When the (001) orthorhombic La2WN4 surface (#70) (13.1-Å-thick slab) is calculated with r2SCAN, the surface energy is 1.03 J/m².
We ran rMS-RPBEl on substitutional Ag on the Ti site (AgTi) in cubic Laves phase TiCr2 (Ag doping level: 25%) and found that its density of states within about 0.4 eV of the Fermi level is 0.994 states/eV per atom.
When monoclinic Tl3SbAs2Te6 (#12) is calculated with rSCAN (remark: doubtful: it includes the strain energy of another functional's geometry), the energy of formation is -0.16 eV per atom.
We ran LDA on the (010) orthorhombic Si2GeSn surface (#42) (14.5 Å slab, dangling bonds saturated with H) and found that its ionization potential is 4.38 eV.
When orthorhombic Pt4NiAl5 (#65) is calculated with HSE06, the density of states within about 0.4 eV of the Fermi level is 0.283 states/eV per atom.
We ran rVV10 on the (010) monoclinic PtPdTe2Se2 surface (#7) (6.5-Å-thick slab) and found that its electron affinity is 4.82 eV.
We ran r2SCAN on the (001) tetragonal SrCo4Ge6 surface (#121) (8.5-Å-thick slab) and found that its ionization potential is 4.32 eV.
We ran r2SCAN on Hf4Mn2Ir4NiPtAl4 (I-42m) and found that its volume is 15.0 Å³ per atom.
We ran LDA on substitutional Si on the Sb site (SiSb) (site 2 of 3) in monoclinic Y6Sb5Se (#12) (on 1 of 15 sublattice sites) (remark: doubtful: it includes the strain energy of another functional's geometry) and found that its substitution energy is 1.11 eV.
We ran r2SCAN+rVV10 on orthorhombic YSc3Sb4 (#65) and found that its density of states within about 0.4 eV of the Fermi level is 0.146 states/eV per atom.
We ran PBEsol on the (101) cubic Ti6CSb2 surface (#225) (14.3-Å-thick slab) and found that its density of states within about 0.2 eV of the Fermi level is 1.075 states/eV per atom.
When the (100) monoclinic InGaSSe surface (#10) (9.4-Å-thick slab) is calculated with r2SCAN, the surface energy is 0.44 J/m².